Simulation summary

the reaction Rh(CH2CHCHCH2)(Cp)* → Rh(cyclo[CCHCHCHCH])(CH2CHCHCH2)* + H* on Rh(111) precovered with 12.7 H per nm², 1.57 nm² cell | harmonic transition-state theory on optB88-vdW//rev-vdW-DF2 (remark: the same calculation in rev-vdW-DF2 missed its lab check on clean surfaces' barriers; an adsorbate's ring lies on the surface, and has nearly left its metal; an adsorbed state may be short-lived; the barrier may be too high, as the path starts above the reactants' lowest state; may be too fast, as any rise to the separated fragments isn't counted) | log10 of the forward rate constant in s⁻¹ (200 °C): 1.1 | log10 of the forward rate constant in s⁻¹ (300 °C): 3.4 | log10 of the forward rate constant in s⁻¹ (400 °C): 5.1
the reaction Si2Cl6* → 2 SiCl3* on Ni/Si-terminated NiSi(111) precovered with 1.9 dmap per nm², 1.54 nm² cell, dmap: 1-dimethylamino-2-propoxide | harmonic transition-state theory on RPBE//rev-vdW-DF2 (remark: the layer has a lower arrangement that the search missed; only an estimate, as no saddle converged; may be too fast, as any rise to the separated fragments isn't counted; the reactant is unbound in this method, so this means little) | log10 of the forward rate constant in s⁻¹ (200 °C): -11.4 | log10 of the forward rate constant in s⁻¹ (300 °C): -6.9 | log10 of the forward rate constant in s⁻¹ (400 °C): -3.8
the reaction CH3CH(CH3)N* → CH3C(CH3)N* + H* on Al/Cu-terminated η2-CuAl(001) (axes b < c < a) | harmonic transition-state theory on RPBE//rev-vdW-DF2 | log10 of the forward rate constant in s⁻¹ (200 °C): 12.8 | log10 of the forward rate constant in s⁻¹ (300 °C): 12.8 | log10 of the forward rate constant in s⁻¹ (400 °C): 12.7 | log10 of the backward rate constant in s⁻¹ (300 °C, per site at unit coverages): 6.7
reaction Si3H8* → SiH3SiH2SiH2* + H* on Si-terminated tetragonal MoSi2(112) precovered with 2.4 (CH3)3CN per nm², 1.65 nm² cell | harmonic transition-state theory on RPBE//rev-vdW-DF2 (remark: the reactant is unbound in this method, so this means little) | log10 of the forward rate constant in s⁻¹ (200 °C): -3.0 | log10 of the forward rate constant in s⁻¹ (300 °C): -0.6 | log10 of the forward rate constant in s⁻¹ (400 °C): 1.2